Li2RaGeSe4 (I-42m)
functional: MS0
calculated lowest direct bandgap: 2.066 eV

monoclinic Al3 Ga2 In1 N6 (No. 8), under biaxial strain of +3% in the (001) plane, other dimensions fixed
functional: HSE
calculated lowest direct bandgap: 3.213 eV

monoclinic Cd1 Cs1 K1 O2 (No. 12)
functional: HISS+SOC
calculated lowest direct bandgap: 2.741 eV

trigonal Cd1 Mg1 O3 Zn1 (No. 156), P = 15 GPa
functional: MN15-L
calculated lowest direct bandgap: 0.970 eV

rhombohedral Mg1 Se2 Zn1 (No. 160), (0001) biaxial strain, ε = +1.5%
functional: SOGGA11-X
calculated lowest direct bandgap: 4.360 eV

monoclinic B1 S3 Y1 (No. 12), under biaxial strain of +2.25% in the (001) plane, other dimensions fixed
functional: HSE
calculated lowest direct bandgap: 2.655 eV
strain energy: 10.59 meV atom⁻¹
average in-plane stress (tensile positive): 3.990 GPa

cubic Li1 Pt1 Sc1 Si1 (No. 216), (001) biaxial strain, ε = +1%
functional: HSE
calculated lowest direct bandgap: 2.028 eV

tetragonal Al1 As3 Ga2 (No. 119), fixed Ga2AlP3 cell
functional: evGW0@r2SCAN
calculated lowest direct bandgap: 2.148 eV